{"compound": "splitting of CHCNH* into co-products CNH* and CH* on the (111) face of rhodium", "method": "harmonic transition-state theory on optB88-vdW//rev-vdW-DF2", "remark": "the same calculation in rev-vdW-DF2 missed its lab check on barriers", "log10 of the forward rate constant in s⁻¹ at 200 °C": 5.1, "log10 of the forward rate constant in s⁻¹ at 300 °C": 6.6, "log10 of the forward rate constant in s⁻¹ at 400 °C": 7.6, "common logarithm of the rate constant of the back reaction in s⁻¹ per site, at 300 °C and unit coverages": 0.4}
{"compound": "splitting of adsorbed CH3NH into adsorbed CH3N and one hydrogen adatom on the silicon-terminated (10-11) plane of hexagonal MoSi2", "method": "harmonic transition-state theory on RPBE//rev-vdW-DF2", "log10 of the forward rate constant in s⁻¹ at 200 °C": 1.8, "log10 of the forward rate constant in s⁻¹ at 300 °C": 3.9, "log10 of the forward rate constant in s⁻¹ at 400 °C": 5.3, "common logarithm of the rate constant of the back reaction in s⁻¹ per site, at 300 °C and unit coverages": 4.1}
{"compound": "Nb(CH3O)(a) → Nb(a) + CH3O(a) on the NbSi2(10-12) surface terminated by Si", "method": "harmonic transition-state theory on optB88-vdW//rev-vdW-DF2", "remark": "the same calculation in rev-vdW-DF2 missed its lab check on barriers; the surface itself rearranges; a much lower path may exist; an earlier saddle may be higher", "log10 of the forward rate constant in s⁻¹ at 200 °C": -1.2, "log10 of the forward rate constant in s⁻¹ at 300 °C": 1.0, "log10 of the forward rate constant in s⁻¹ at 400 °C": 2.5, "common logarithm of the rate constant of the back reaction in s⁻¹ per site, at 300 °C and unit coverages": 6.9}
{"compound": "dissociation step MoO2(NH3)Br2(ad) → MoO2Br2(ad) + NH3(ad) on β-Mo2N(001) with mixed Mo/N termination", "method": "harmonic transition-state theory on rev-vdW-DF2", "remark": "this method missed its lab check on barriers", "log10 of the forward rate constant in s⁻¹ at 200 °C": 4.9, "log10 of the forward rate constant in s⁻¹ at 300 °C": 6.5, "log10 of the forward rate constant in s⁻¹ at 400 °C": 7.6}
{"compound": "surface reaction MoO(N(CH3)2)(ads) → Mo(N(CH3)2)(ads) + O(ads) on Mo(321)", "method": "harmonic transition-state theory on r2SCAN+rVV10//rev-vdW-DF2", "remark": "the same calculation in rev-vdW-DF2 missed its lab check on barriers", "log10 of the forward rate constant in s⁻¹ at 200 °C": 6.1, "log10 of the forward rate constant in s⁻¹ at 300 °C": 7.3, "log10 of the forward rate constant in s⁻¹ at 400 °C": 8.1, "common logarithm of the rate constant of the back reaction in s⁻¹ per site, at 300 °C and unit coverages": 7.1}
{"compound": "reaction Ni(cyclo[C(CHCH3)CHCHCHCH])(EtCp)* → Ni(EtCp)* + cyclo[C(CHCH3)CHCHCHCH]* on Ni/Si-terminated NiSi(111)", "method": "harmonic transition-state theory on rev-vdW-DF2", "remark": "this method missed its lab check on barriers; the barrier may be far too high, as the path may not begin at the reactant's lowest pose", "log10 of the forward rate constant in s⁻¹ at 200 °C": 8.9, "log10 of the forward rate constant in s⁻¹ at 300 °C": 9.8, "log10 of the forward rate constant in s⁻¹ at 400 °C": 10.5, "common logarithm of the rate constant of the back reaction in s⁻¹ per site, at 300 °C and unit coverages": -1.1}
{"compound": "acac_ad + CH3CH2OH_ad → Hacac_ad + CH3CH2O_ad on the (0001) surface of Ru", "system": "Hacac: acetylacetone (enol), acac: acetylacetonate", "method": "harmonic transition-state theory on rev-vdW-DF2", "remark": "this method missed its lab check on barriers", "log10 of the forward rate constant in s⁻¹ at 200 °C, per site at unit coverages": 13.0, "log10 of the forward rate constant in s⁻¹ at 300 °C, per site at unit coverages": 12.9, "log10 of the forward rate constant in s⁻¹ at 400 °C, per site at unit coverages": 12.9, "common logarithm of the rate constant of the back reaction in s⁻¹ per site, at 300 °C and unit coverages": 11.9}
{"compound": "reaction Sc(CH3NCH2)(N(CH3)2)* → Sc(N(CH3)2)* + CH3NCH2* on Al/Sc-terminated Al3Sc(111)", "method": "harmonic transition-state theory on rev-vdW-DF2", "remark": "this method missed its lab check on barriers", "log10 of the forward rate constant in s⁻¹ at 200 °C": 1.9, "log10 of the forward rate constant in s⁻¹ at 300 °C": 3.8, "log10 of the forward rate constant in s⁻¹ at 400 °C": 5.1, "common logarithm of the rate constant of the back reaction in s⁻¹ per site, at 300 °C and unit coverages": 5.9}
{"compound": "dissociation of adsorbed Ti(NH3)F4 into adsorbed Ti(NH3)F3 and F on the N/Ti-terminated TiN(100) surface", "method": "harmonic transition-state theory on RPBE//rev-vdW-DF2", "log10 of the forward rate constant in s⁻¹ at 200 °C": -4.0, "log10 of the forward rate constant in s⁻¹ at 300 °C": -1.2, "log10 of the forward rate constant in s⁻¹ at 400 °C": 0.7}
{"compound": "TiCl2* → TiCl* + Cl* on the Si-terminated C54-TiSi2(111) surface", "method": "harmonic transition-state theory on optB88-vdW//rev-vdW-DF2", "remark": "the same calculation in rev-vdW-DF2 missed its lab check on barriers", "log10 of the forward rate constant in s⁻¹ at 200 °C": 7.9, "log10 of the forward rate constant in s⁻¹ at 300 °C": 8.7, "log10 of the forward rate constant in s⁻¹ at 400 °C": 9.3, "common logarithm of the rate constant of the back reaction in s⁻¹ per site, at 300 °C and unit coverages": 10.4}
{"compound": "reaction of adsorbed Ta(NH2)F3 with adsorbed H to form adsorbed Ta(NH2)F2 and HF on the N-terminated (10-11) surface of ε-TaN", "method": "harmonic transition-state theory on RPBE//rev-vdW-DF2", "remark": "freeing the products takes more than this barrier; a reactant or product has no intact minimum", "log10 of the forward rate constant in s⁻¹ at 200 °C, per site at unit coverages": -13.0, "log10 of the forward rate constant in s⁻¹ at 300 °C, per site at unit coverages": -8.4, "log10 of the forward rate constant in s⁻¹ at 400 °C, per site at unit coverages": -5.1}
{"compound": "the reaction AlH3(N(CH3)3)* → AlH2(N(CH3)3)* + H* on Al/Ni-terminated NiAl(110) precovered with 3.2 CH2CHCH2 per nm²", "system": "0.94 nm² cell", "method": "harmonic transition-state theory on RPBE//rev-vdW-DF2", "remark": "may be too fast, as any rise to the separated fragments isn't counted", "log10 of the forward rate constant in s⁻¹ at 200 °C": 11.1, "log10 of the forward rate constant in s⁻¹ at 300 °C": 11.4, "log10 of the forward rate constant in s⁻¹ at 400 °C": 11.7, "decadic logarithm of the reactive sticking coefficient at 300 °C in the absence of blocking by the layer": -6.3}
{"compound": "loss of one H atom from adsorbed CH3CH(CH3)CH(CH3)CH3 to the surface, forming CH3CH(CH3)C(CH3)CH3* and H*, on Al-terminated RuAl(100)", "method": "harmonic transition-state theory on RPBE//rev-vdW-DF2", "remark": "the reactant is unbound in this method, so this means little", "log10 of the forward rate constant in s⁻¹ at 200 °C": -9.7, "log10 of the forward rate constant in s⁻¹ at 300 °C": -6.0, "log10 of the forward rate constant in s⁻¹ at 400 °C": -3.4}
{"compound": "reaction Mo(Cp)* + H* → Mo* + CpH* on Si-terminated Mo3Si(110)", "method": "harmonic transition-state theory on optB88-vdW//rev-vdW-DF2", "remark": "the same calculation in rev-vdW-DF2 missed its lab check on barriers; a lower minimum lies just before the saddle; only an estimate, as no saddle converged", "log10 of the forward rate constant in s⁻¹ at 200 °C, per site at unit coverages": -15.0, "log10 of the forward rate constant in s⁻¹ at 300 °C, per site at unit coverages": -10.0, "log10 of the forward rate constant in s⁻¹ at 400 °C, per site at unit coverages": -6.4}
{"compound": "OH* dissociation to H* and O* on the Si-terminated (112) surface of tetragonal WSi2", "method": "harmonic transition-state theory on RPBE//rev-vdW-DF2", "remark": "the surface itself rearranges", "log10 of the forward rate constant in s⁻¹ at 200 °C": -3.7, "log10 of the forward rate constant in s⁻¹ at 300 °C": -0.9, "log10 of the forward rate constant in s⁻¹ at 400 °C": 1.1, "common logarithm of the rate constant of the back reaction in s⁻¹ per site, at 300 °C and unit coverages": -0.5}
{"compound": "H-transfer step from adsorbed CH3CH2CH2CH3 to the Co(0001) surface, CH3CH2CH2CH3* → CH3CH2CH2CH2* + H*", "method": "harmonic transition-state theory on optB88-vdW//rev-vdW-DF2", "remark": "the same calculation in rev-vdW-DF2 missed its lab check on barriers", "log10 of the forward rate constant in s⁻¹ at 200 °C": 3.1, "log10 of the forward rate constant in s⁻¹ at 300 °C": 4.7, "log10 of the forward rate constant in s⁻¹ at 400 °C": 5.8, "common logarithm of the rate constant of the back reaction in s⁻¹ per site, at 300 °C and unit coverages": 6.5, "log10 of the reaction probability per incident gas molecule at 300 °C": -6.2}
{"compound": "splitting of CCH2CH2CCCH2CHC* into co-products CH2CCCH2CHC* and CH2C* on the (211) face of iridium", "method": "harmonic transition-state theory on optB88-vdW//rev-vdW-DF2", "remark": "the same calculation in rev-vdW-DF2 missed its lab check on barriers", "log10 of the forward rate constant in s⁻¹ at 200 °C": -2.8, "log10 of the forward rate constant in s⁻¹ at 300 °C": 0.1, "log10 of the forward rate constant in s⁻¹ at 400 °C": 2.3, "common logarithm of the rate constant of the back reaction in s⁻¹ per site, at 300 °C and unit coverages": 0.3}
{"compound": "loss of one H atom from adsorbed SiH2 to the surface, forming SiH* and H*, on Si-terminated CoSi2(111)", "method": "harmonic transition-state theory on RPBE//rev-vdW-DF2", "log10 of the forward rate constant in s⁻¹ at 200 °C": 3.6, "log10 of the forward rate constant in s⁻¹ at 300 °C": 5.2, "log10 of the forward rate constant in s⁻¹ at 400 °C": 6.3, "common logarithm of the rate constant of the back reaction in s⁻¹ per site, at 300 °C and unit coverages": 1.9}
{"compound": "reaction HfI* → Hf* + I* on Si-terminated HfSi(210) (axes b < c < a)", "method": "harmonic transition-state theory on optB88-vdW//rev-vdW-DF2", "remark": "the same calculation in rev-vdW-DF2 missed its lab check on barriers", "log10 of the forward rate constant in s⁻¹ at 200 °C": 3.0, "log10 of the forward rate constant in s⁻¹ at 300 °C": 4.9, "log10 of the forward rate constant in s⁻¹ at 400 °C": 6.1, "common logarithm of the rate constant of the back reaction in s⁻¹ per site, at 300 °C and unit coverages": 13.1}
{"compound": "step in which adsorbed IrCl(CO)3 and adsorbed AlI3 react to give adsorbed Ir(CO)3 and adsorbed AlClI3 on Al/Ir-terminated IrAl(110)", "method": "harmonic transition-state theory on rev-vdW-DF2", "remark": "this method missed its lab check on barriers; the barrier may be far too high, as the path may not begin at the reactant's lowest pose; only an estimate, as no saddle converged", "log10 of the forward rate constant in s⁻¹ at 200 °C, per site at unit coverages": 5.6, "log10 of the forward rate constant in s⁻¹ at 300 °C, per site at unit coverages": 7.0, "log10 of the forward rate constant in s⁻¹ at 400 °C, per site at unit coverages": 7.9}
{"compound": "reaction SiH4* → SiH3* + H* on Ni-terminated δ-Ni2Si(100) (axes b < a < c) precovered with 1.9 (EtCp) per nm²", "system": "periodic surface cell of 1.57 square nanometres", "method": "harmonic transition-state theory on r2SCAN+rVV10//rev-vdW-DF2", "remark": "the same calculation in rev-vdW-DF2 missed its lab check on clean surfaces' barriers; it may split as it lands", "log10 of the forward rate constant in s⁻¹ at 200 °C": 12.9, "log10 of the forward rate constant in s⁻¹ at 300 °C": 13.0, "log10 of the forward rate constant in s⁻¹ at 400 °C": 13.1}
{"compound": "the reaction RuCl4* + SiI3* → RuCl3* + SiClI3* on Ru/Si-terminated CsCl-type RuSi(110)", "method": "harmonic transition-state theory on rev-vdW-DF2", "remark": "this method missed its lab check on barriers; the path may rise further; only an estimate, as no saddle converged; further bonds break past the saddle", "log10 of the forward rate constant in s⁻¹ at 200 °C, per site at unit coverages": 0.1, "log10 of the forward rate constant in s⁻¹ at 300 °C, per site at unit coverages": 2.5, "log10 of the forward rate constant in s⁻¹ at 400 °C, per site at unit coverages": 4.2, "common logarithm of the rate constant of the back reaction in s⁻¹ per site, at 300 °C and unit coverages": 13.1}
{"compound": "the reaction CH2OH* → CHOH* + H* on Al-terminated γ-TiAl(110)", "method": "harmonic transition-state theory on RPBE//rev-vdW-DF2", "log10 of the forward rate constant in s⁻¹ at 200 °C": 2.1, "log10 of the forward rate constant in s⁻¹ at 300 °C": 4.0, "log10 of the forward rate constant in s⁻¹ at 400 °C": 5.3, "common logarithm of the rate constant of the back reaction in s⁻¹ per site, at 300 °C and unit coverages": 5.3}
{"compound": "reaction Ti(N(CH3)2)2Cl2* + H* → Ti(N(CH3)2)Cl2* + HN(CH3)2* on Al-terminated Al3Ti(110)", "method": "harmonic transition-state theory on RPBE//rev-vdW-DF2", "log10 of the forward rate constant in s⁻¹ at 200 °C, per site at unit coverages": 4.0, "log10 of the forward rate constant in s⁻¹ at 300 °C, per site at unit coverages": 5.9, "log10 of the forward rate constant in s⁻¹ at 400 °C, per site at unit coverages": 7.3, "common logarithm of the rate constant of the back reaction in s⁻¹ per site, at 300 °C and unit coverages": -0.3}
{"compound": "reaction Pt(CH3)2(cod)* → Pt(CH2)(CH3)(cod)* + H* on Si-terminated PtSi(011) (axes b < a < c)", "system": "cod: 1,5-cyclooctadiene", "method": "harmonic transition-state theory on RPBE//rev-vdW-DF2", "remark": "it probably has a faster way to split", "log10 of the forward rate constant in s⁻¹ at 200 °C": 1.0, "log10 of the forward rate constant in s⁻¹ at 300 °C": 3.1, "log10 of the forward rate constant in s⁻¹ at 400 °C": 4.5, "common logarithm of the rate constant of the back reaction in s⁻¹ per site, at 300 °C and unit coverages": -2.5, "log10 of the reaction probability per incident gas molecule at 300 °C": -14.0}
{"compound": "splitting of Si(CH3)2* into co-products SiCH3* and CH3* on the (110) face of tungsten", "method": "harmonic transition-state theory on rev-vdW-DF2", "remark": "this method missed its lab check on barriers", "log10 of the forward rate constant in s⁻¹ at 200 °C": 11.2, "log10 of the forward rate constant in s⁻¹ at 300 °C": 11.5, "log10 of the forward rate constant in s⁻¹ at 400 °C": 11.7, "common logarithm of the rate constant of the back reaction in s⁻¹ per site, at 300 °C and unit coverages": 2.1}